Compound  Symmetry  Functional  Remark  E_f [eV/atom]
orthorhombic Mn₄Pt₂CuAg  C222, No. 21  GGA-PBEsol  -  -0.11
YGaPbSi  P4/mmm  r2SCAN+SOC  -  -0.35
C2F6Br5SeTa  Cmc21  MS1  doubtful: it includes the strain energy of another functional's geometry  -1.13
triclinic Mg₂Si₂SbPAs₂  P1, No. 1  r²SCAN  -  -0.34